Calculated properties

Au$_{2}$AgIn (#187) (at 0.5 GPa) was studied in GGA-PBE, where its V/N equals 22 Å³ per atom.

Within PET-OMAD-S (machine-learned potential), ZnInPS (#160) is found to have a formation energy from the elements of -0.5 eV/atom.